When CsRb2PuCl5 in Immm is calculated with r²SCAN+rVV10, the V/N is 36.3 Å³/atom. We ran r²SCAN on Zr4SbAsP2 in P-6m2 and found that its V/N is 20.4 Å³/atom.